compound	symmetry	case	method	remark	²⁵Mg isotropic hyperfine coupling constant [MHz]	anisotropic ²⁵Mg hyperfine coupling constant b (A∥ = a + 2b) [MHz]
MgO	Fm-3m	Na on Mg's site next to a vacancy of Mg, charge 0, spin 3/2, about Cs symmetry, nucleus: Mg with 6 O at 2.00 to 2.22 Å, 4.7 Å from the atom with the most spin	DD-PBE0 on HSE06 geometries	the isotropic part lacks core polarization	1.80	-0.32